ScOsGe (P-62m) / AM05 / N(E) within ~0.4 eV of E$_F$: 0.294 states/eV per atom
HfMoN$_8$Nb$_6$ (Pmm2, no. 25), Ta substituting for Nb (site 3 of 6), 1/12 substitution / PBEsol / N(E) within ~0.4 eV of E$_F$: 0.274 states/eV per atom
MoNb$_2$Ta$_2$W$_7$ (P3m1, no. 156), Hf substituting for Nb (14-fold site), 1/6 substitution / LDA / N(E) within ~0.4 eV of E$_F$: 0.527 states/eV per atom
CoNi$_6$Ru$_5$ (Immm, no. 71) / vdW-DF2 / N(E) within ~0.4 eV of E$_F$: 1.525 states/eV per atom / near-E$_F$ spin polarization: -3.11 % / largest single-site spin moment (m$_{max}$): 1.211 μB
CuSiY (P4/nmm, no. 129), neutral Si vacancy, periodic cell with 24 atoms / r2SCAN / N(E) within ~0.4 eV of E$_F$: 0.442 states/eV per atom
C$_3$Hf$_2$SiW$_2$ (P6$_3$/mmc, no. 194), Nb substituting for W, 25% Nb-doped / vdW-DF-cx / N(E) within ~0.4 eV of E$_F$: 0.343 states/eV per atom
P$_2$Pd$_2$Zr (P$\bar{3}$m1, no. 164) / vdW-DF2 / N(E) within ~0.4 eV of E$_F$: 0.566 states/eV per atom
GePt$_2$Y (Pnma, no. 62), Si substituting for Ge, 1/8 substitution / r2SCAN / N(E) within ~0.4 eV of E$_F$: 0.341 states/eV per atom
S$_2$SnTe$_2$W (Cm, no. 8), Sb substituting for Te (9-fold site), 1/12 substitution / BEEF-vdW / N(E) within ~0.4 eV of E$_F$: 0.385 states/eV per atom
C$_2$N$_3$Ta$_5$ (Cm, no. 8), Zr substituting for Ta (site 5 of 5), 1/15 substitution / PBEsol / N(E) within ~0.4 eV of E$_F$: 0.470 states/eV per atom
B$_2$FeMn$_2$ (P4/mbm, no. 127), S substituting for B, 12.5% S-doped / PBEsol / N(E) within ~0.4 eV of E$_F$: 0.843 states/eV per atom / near-E$_F$ spin polarization: 11.66 % / total spin moment per cell: 18.14 μB / largest single-site spin moment (m$_{max}$): 1.666 μB
SSe$_4$Sn$_2$TeZr (Cm, no. 8) / r²SCAN+D3(BJ) / N(E) within ~0.4 eV of E$_F$: 0.155 states/eV per atom / alloy formation enthalpy from the Cm parent compounds ZrSn$_2$S$_2$Se$_4$ and ZrSn$_2$Te$_2$Se$_4$: 16.82 meV per atom
Ti6Rh7Al16 (Fm-3m), Au substituting for Rh (site 1 of 2), 1 in 7 / HSEsol / N(E) within ~0.4 eV of E$_F$: 0.279 states/eV per atom
Nb$_2$PdSe$_2$Te$_4$ (Cm, no. 8) / r2SCAN / N(E) within ~0.4 eV of E$_F$: 0.254 states/eV per atom
β-MoGe2 (I4/mmm) / SOGGA / N(E) within ~0.4 eV of E$_F$: 0.254 states/eV per atom
CHf$_5$N$_4$ (I4/mmm, no. 139), neutral Hf vacancy (next to 1 C and 5 N), periodic cell with 50 atoms / BEEF-vdW / N(E) within ~0.4 eV of E$_F$: 0.244 states/eV per atom